DFT results

* hydroxylated m-HfO2(-111) slab with 2.3 singly coordinated and 2.3 bridge-bonded OH groups per nm² of surface, surface Hf atom (bonded to 6 O, and to Cl of the adsorbate; 1.6 Å below the adsorbate-free surface's top heavy atom; one of 3 alike) beside reacted Si2Cl6 (split into Cl5Si2 (on Hf and O) and Cl (on Hf)), θ = 0.76 nm⁻²: PBEsol ΔSCF on r2SCAN+rVV10 geometries (remark: its lab check passed, but had no case like this; its calibration, in a metal, may not carry over; other products may be lower; less sure for a transition metal in a compound) Hf 4f7/2 BE (vs. E_vac of the adsorbate-free surface, one-point calibration to experiment) 21.13 eV
* fluorine-passivated Si(111) surface with one F per outermost Si atom, Hf atom (in Cl3Hf; bonded to 3 Cl, and to 2 F of the surface) of reacted HfCl4 (split into Cl3FHf (with F from the slab, on F) and Cl (on Si)), θ = 0.87 nm⁻²: PBEsol ΔSCF on r2SCAN+rVV10 geometries (remark: its lab check passed, but had no case like this; an idealized termination; its calibration, in a metal, may not carry over; other products may be lower; less sure for a transition metal in a compound) Hf 4f7/2 BE (vs. E_vac of the adsorbate-free surface, one-point calibration to experiment) 23.22 eV
* bare α-Al2O3(0001), Hf atom (bonded to 4 I, and to 3 O of the surface) of intact adsorbed HfI4, coverage 0.73 per nm²: r2SCAN ΔSCF on r2SCAN+rVV10 geometries (remark: its lab check passed, but had no case like this; its calibration, in a metal, may not carry over; at best metastable, as a reacted form is lower; less sure for a transition metal in a compound) Hf 4f7/2 BE (vs. E_vac of the adsorbate-free surface, one-point calibration to experiment) 22.47 eV
* β-Si3N4(10-10) termination carrying 4.5 NH2 + 4.5 NH per nm², Hf atom (bonded to 4 Cl, and to 2 N of the surface) of intact adsorbed HfCl4, θ = 0.76 nm⁻²: PBEsol ΔSCF on r2SCAN+rVV10 geometries (remark: its lab check passed, but had no case like this; its calibration, in a metal, may not carry over; less sure for a transition metal in a compound) Hf 4f7/2 BE (vs. E_vac of the adsorbate-free surface, one-point calibration to experiment) 20.69 eV
* (101) face of alpha-cristobalite SiO2 carrying 4.9 hydroxyls per square nanometre as single silanols, Hf atom (in C3H11HfO6Ti; bonded to 4 O, and to 2 O of the surface) of the adsorbed product of the step Hf-O-H* + Ti(OMe)4 → Hf-O-Ti(OMe)3* + MeOH (earlier: HfCl4 binds at O-H and loses Cl as HCl, then H2O replaces the grafted group's Cl with OH, releasing HCl (three times)), θ = 0.61 nm⁻²: HSE06 ΔSCF on r2SCAN+rVV10 geometries (remark: its lab check passed, but had no case like this; its calibration, in a metal, may not carry over; the product may have lower forms; less sure for a transition metal in a compound) Hf 4f7/2 BE (vs. E_vac of the adsorbate-free surface, one-point calibration to experiment) 22.49 eV